KCu3S2 in P-3m1 (element: K) was studied in r2SCAN, harmonic, where its square root of the one-axis MSD of potassium atoms at 298 K calculated with the r²SCAN functional equals 0.175 Å.